cubic diamond (C), defect pair of a substitutional B atom and a substitutional S atom, in its lowest form at each charge; HSE06; (0/1−) CTL above the VBM 4.81 eV; pressure coefficient of ε(0/-1) − EV 5 meV/GPa; linear pressure coefficient of E_CBM − ε(0/-1) 1 meV/GPa